the reaction AlH2(Cp)* → AlH2* + (Cp)* on Al-terminated D023-ZrAl3(110) / rev-vdW-DF2 (remark: this method puts whole depositions too far uphill) / reaction energy at infinite separation of the adsorbed species: 0.41 eV
monoclinic ZrO₂, substitutional Sr impurity at the Zr site paired with a substitutional C impurity at the O site, charge -1, spin 1/2, on the O site with 3 Zr at a mean 2.09 Å, about C1 symmetry, nucleus: C with 1 O at 1.44 Å and 2 Zr at 2.16 to 2.27 Å, part of the defect and with the most spin / r2SCAN on HSE06 geometries / N↑ − N↓ in the atom's Voronoi cell: 0.692 electrons
F-covered α-quartz SiO₂(0001) at 9.7 F nm⁻², etch step (*O)2SiF2 + CF3(g) → (*O)SiF2(CF3) + *O• (CF3• breaking the Si-O back bond, from the Si side), 1.44 nm² supercell / transition-state theory on rev-vdW-DF2//r2SCAN+rVV10 (remark: r2SCAN+rVV10 missed its lab check on barriers; semilocal DFT tends to lower or remove radicals' barriers) / log10 of the gas-surface reaction rate per open site in s⁻¹ at 1 Torr and 25 °C, gas phase as the initial state: -40.5 / log10 of the gas-surface reaction rate per open site in s⁻¹ at 1 Torr and 250 °C, gas phase as the initial state: -22.5 / log10 of the gas-surface reaction rate per open site in s⁻¹ at 1 Torr and 600 °C, gas phase as the initial state: -12.7 / log10 of the rate constant (s⁻¹) from the adsorbed state at 25 °C: -31.6
bare WC(0001), ending in W, ordered monolayer of the amine C18H39N (R-NH2 → RNH2*, R = octadecyl) / BEEF-vdW on rev-vdW-DF2 geometries (remark: this kind of calculation missed its lab check) / energetically most favorable coverage on a per-molecule basis (out of 3.9, 4.55 and 5.47): 3.90 molecules/nm²
SiH₃SiH₂SiH₂ on δ-Ni₂Si(100) in the b < a < c setting, Ni-terminated, precovered with Si (13.4 nm⁻²), supercell area of 1.05 nm² / RPBE//rev-vdW-DF2 (remark: the same calculation in rev-vdW-DF2 missed its lab check on clean surfaces; the surface itself rearranges) / formation energy w.r.t. SiH₄(g) + H₂(g): -0.22 eV
bare GaSb(110), etch step *SbH + HF(g) → F (on 1 Ga) + *SbH-H (HF splitting its H-F bond; once the site has reacted with 1 HF), 1.58 nm² cell / r2SCAN+rVV10 (remark: charges from the smooth valence density) / Bader charge of the reacting Ga atom at the transition state: 0.30 e / Bader charge of the reacting Sb atom at the transition state: 0.20 e / Bader charge of the reacting F atom at the transition state: -0.74 e / Bader charge of the reacting H atom at the transition state: 0.15 e
H₂O + SiF₃(OHf(OH)₃) → SiF₃(OH) + Hf(OH)₄ (in water), 1 M undissociated species in pure water, implicit solvent only / ωB97M-V/C-PCM//B3LYP-D4 (remark: checked against only a few measurements) / reaction free energy at 25 °C: 24.9 kJ mol⁻¹
bare Ir(111) surface, band of the rock of CH3 bonded to N (mixed with the antisymmetric N-C stretch of CH3 bonded to N; the 2nd highest in wavenumber of 3 such; 6 modes per cell) at the reacting site after the step Ti(NMe2)4 → Ti(NMe2)3* + NMe2*, 1.0 nm² surface cell / r2SCAN+rVV10 (remark: the product may have lower forms) / relative contribution of the named vibration to the band: 71 %